DFT results

r2SCAN meta-GGA run on amorphous InZnO_x (In/Zn = 2/1), O atom (bonded to 3 In and 1 Zn; 3.72 Å from the defect) at interstitial H (charge -1; as a hydroxyl; nearest metals In at 2.4 Å, In at 2.5 Å, Zn at 2.6 Å, In at 2.7 Å and In at 2.8 Å) (remark: not checked against measurements; a learned potential made the glass; it may ionize in a larger cell; metals trap two of the electrons, and in HSE06 such forms are almost never as stable as charge +1; includes a lasting rearrangement of the glass; without the cell's charged background, about 0.2 eV higher per unit of positive charge; with the core hole its sign may differ) finished: initial-state O 1s core-level shift (CLS) from the mean O binding energy in the defect-free film = 0.08 eV, initial-state contribution to the O 1s binding energy shift, referenced to the same atom with no defect present = -0.01 eV
r2SCAN meta-GGA run on In-Ga-Zn oxide (amorphous, 2:3:1 metal atomic ratio), O atom (of a hydroxyl; neighbours Zn at 1.96 Å (which has 4 O), Zn at 2.13 Å (5 O); H at 0.970 Å; 0.97 Å from the defect) at interstitial H (charge -1; as a hydroxyl; nearest metals Zn at 2.3 Å, Zn at 2.4 Å, Ga at 2.5 Å, Ga at 2.6 Å and Zn at 2.7 Å) (remark: not checked against measurements; a learned potential made the glass; metals trap two of the electrons, and in HSE06 such forms are almost never as stable as charge +1; without the cell's charged background, about 0.2 eV higher per unit of positive charge; with the core hole its sign may differ) finished: initial-state O 1s core-level shift (CLS) from the mean O binding energy in the defect-free film = -0.15 eV, initial-state contribution to the O 1s binding energy shift, referenced to the same atom with no defect present = 0.27 eV
r2SCAN meta-GGA run on amorphous In-Ga-Zn oxide (In:Ga:Zn = 4:2:3), O atom (bonded to 2 In and 1 Zn; 3.17 Å from the defect) at an O vacancy (charge 0; the missing O was bonded to 1 In, 1 Ga and 2 Zn; nearest metals Ga at 1.5 Å, Zn at 1.7 Å, Zn at 2.1 Å, In at 2.4 Å and Zn at 3.4 Å) (remark: not checked against measurements; a learned potential made the glass; with the core hole its sign may differ) finished: initial-state O 1s core-level shift (CLS) from the mean O binding energy in the defect-free film = -0.47 eV, initial-state contribution to the O 1s binding energy shift, referenced to the same atom with no defect present = -0.12 eV
r2SCAN meta-GGA run on amorphous GaZnO_x (Ga/Zn = 1/5), O atom (of a hydroxyl; neighbours Ga at 1.90 Å (which has 4 O), Zn at 2.08 Å (4 O), Zn at 2.26 Å (5 O); H at 1.012 Å; 1.01 Å from the defect) at interstitial H (charge +1; as a hydroxyl; nearest metals Ga at 2.4 Å, Zn at 2.4 Å, Zn at 2.5 Å, Ga at 2.6 Å and Zn at 2.7 Å) (remark: not checked against measurements; a learned potential made the glass; without the cell's charged background, about 0.2 eV higher per unit of positive charge; with the core hole its sign may differ) finished: initial-state O 1s core-level shift (CLS) from the mean O binding energy in the defect-free film = 0.97 eV, initial-state contribution to the O 1s binding energy shift, referenced to the same atom with no defect present = 1.27 eV
r2SCAN meta-GGA run on amorphous In-Ga oxide (In:Ga = 1:5), O atom (bonded to 3 Ga; 3.37 Å from the defect) at an O vacancy (charge 0; the missing O was bonded to 3 Ga; nearest metals Ga at 1.5 Å, Ga at 2.0 Å, Ga at 2.1 Å, In at 3.5 Å and Ga at 3.7 Å) (remark: not checked against measurements; a learned potential made the glass; with the core hole its sign may differ) finished: initial-state O 1s core-level shift (CLS) from the mean O binding energy in the defect-free film = -0.24 eV, initial-state contribution to the O 1s binding energy shift, referenced to the same atom with no defect present = -0.39 eV
r2SCAN meta-GGA run on amorphous GaZnO_x (Ga/Zn = 5/1), O atom (bonded to 3 Ga; 3.02 Å from the defect) at an O vacancy holding one H (charge -1; as H on metal; the missing O was bonded to 2 Ga and 1 Zn; nearest metals Ga at 1.6 Å, Ga at 1.6 Å, Zn at 2.3 Å, Ga at 2.9 Å and Ga at 3.1 Å) (remark: not checked against measurements; a learned potential made the glass; metals trap two of the electrons; without the cell's charged background, about 0.2 eV higher per unit of positive charge; with the core hole its sign may differ) finished: initial-state O 1s core-level shift (CLS) from the mean O binding energy in the defect-free film = 0.62 eV, initial-state contribution to the O 1s binding energy shift, referenced to the same atom with no defect present = 0.10 eV
r2SCAN meta-GGA run on In-Ga-Zn oxide (amorphous, 2:1:3 metal atomic ratio), O atom (bonded to 1 In and 3 Zn; to 2 In and 2 Zn without the defect; 3.73 Å from the defect) at an O vacancy holding one H (charge -1; as H on metal; the missing O was bonded to 3 In and 1 Zn; nearest metals In at 2.0 Å, In at 2.1 Å, Zn at 2.4 Å, Zn at 3.2 Å and Zn at 3.2 Å) (remark: not checked against measurements; a learned potential made the glass; it may ionize in a larger cell; metals trap two of the electrons, and in HSE06 such forms are almost never as stable as charge +1; includes a lasting rearrangement of the glass; without the cell's charged background, about 0.2 eV higher per unit of positive charge; with the core hole its sign may differ) finished: initial-state O 1s core-level shift (CLS) from the mean O binding energy in the defect-free film = -0.35 eV, initial-state contribution to the O 1s binding energy shift, referenced to the same atom with no defect present = 0.07 eV
r2SCAN meta-GGA run on amorphous Ga-Zn oxide (Ga:Zn = 1:2), O atom (bonded to 2 Ga and 1 Zn; 3.76 Å from the defect) at interstitial H (charge -1; as a hydroxyl; nearest metals Ga at 2.3 Å, Ga at 2.5 Å, Ga at 2.5 Å, Zn at 3.0 Å and Zn at 3.5 Å) (remark: not checked against measurements; a learned potential made the glass; metals trap two of the electrons, and in HSE06 such forms are almost never as stable as charge +1; without the cell's charged background, about 0.2 eV higher per unit of positive charge; with the core hole its sign may differ) finished: initial-state O 1s core-level shift (CLS) from the mean O binding energy in the defect-free film = -0.04 eV, initial-state contribution to the O 1s binding energy shift, referenced to the same atom with no defect present = -0.07 eV
r2SCAN meta-GGA run on amorphous In-Ga-Zn oxide (In:Ga:Zn = 2:1:1), O atom (bonded to 1 In, 1 Ga and 1 Zn; 3.53 Å from the defect) at an O vacancy with one H 3.7 Å away (charge -1; as H on metal; the missing O was bonded to 1 In, 1 Ga and 1 Zn; the metals nearest to the vacant site are In at 2.2 Å, In at 2.6 Å, Ga at 3.3 Å, Zn at 3.6 Å and Ga at 3.8 Å) (remark: not checked against measurements; a learned potential made the glass; it may ionize in a larger cell; metals trap two of the electrons, and in HSE06 such forms are almost never as stable as charge +1; includes a lasting rearrangement of the glass; without the cell's charged background, about 0.2 eV higher per unit of positive charge; with the core hole its sign may differ) finished: initial-state O 1s core-level shift (CLS) from the mean O binding energy in the defect-free film = -0.32 eV, initial-state contribution to the O 1s binding energy shift, referenced to the same atom with no defect present = -0.04 eV
r2SCAN meta-GGA run on amorphous In-Ga-Zn oxide (In:Ga:Zn = 3:2:1), O atom (bonded to 3 In; 2.60 Å from the defect) at interstitial H (charge +1; as a hydroxyl; nearest metals Zn at 2.3 Å, In at 2.4 Å, In at 2.6 Å, In at 2.7 Å and In at 3.5 Å) (remark: not checked against measurements; a learned potential made the glass; without the cell's charged background, about 0.2 eV higher per unit of positive charge; with the core hole its sign may differ) finished: initial-state O 1s core-level shift (CLS) from the mean O binding energy in the defect-free film = -0.10 eV, initial-state contribution to the O 1s binding energy shift, referenced to the same atom with no defect present = 0.26 eV
r2SCAN meta-GGA run on melt-quenched amorphous InGaZnO₄ (quench rate 3 K/ps), O atom (bonded to 1 In, 2 Ga and 1 Zn; 2.99 Å from the defect) at an O vacancy with one H 2.9 Å away (charge -1; as H on metal; the missing O was bonded to 3 In; the metals nearest to the vacant site are In at 1.9 Å, In at 1.9 Å, In at 2.0 Å, Zn at 2.9 Å and Ga at 3.5 Å) (remark: not checked against measurements; a learned potential made the glass; metals trap two of the electrons, and in HSE06 such forms are almost never as stable as charge +1; includes a lasting rearrangement of the glass; without the cell's charged background, about 0.2 eV higher per unit of positive charge; with the core hole its sign may differ) finished: initial-state O 1s core-level shift (CLS) from the mean O binding energy in the defect-free film = 0.09 eV, initial-state contribution to the O 1s binding energy shift, referenced to the same atom with no defect present = -0.01 eV
r2SCAN meta-GGA run on amorphous InZnO_x (In/Zn = 1/5), O atom (bonded to 2 In and 2 Zn; 3.25 Å from the defect) at an O vacancy with one H 2.2 Å away (charge -1; as H on metal; the missing O was bonded to 4 Zn; the metals nearest to the vacant site are Zn at 1.6 Å, Zn at 1.6 Å, Zn at 1.9 Å, Zn at 2.3 Å and Zn at 3.4 Å) (remark: not checked against measurements; a learned potential made the glass; it may ionize in a larger cell; metals trap two of the electrons, and in HSE06 such forms are almost never as stable as charge +1; without the cell's charged background, about 0.2 eV higher per unit of positive charge; with the core hole its sign may differ) finished: initial-state O 1s core-level shift (CLS) from the mean O binding energy in the defect-free film = 0.02 eV, initial-state contribution to the O 1s binding energy shift, referenced to the same atom with no defect present = -0.10 eV